Computed values

## CoNbN2 (P6_3mc)
r²SCAN results
formation energy per atom: -0.55 eV atom⁻¹

## Sr2TiSiO6 (Pna2_1), non-spin-polarized
r²SCAN results
formation energy per atom: -3.28 eV atom⁻¹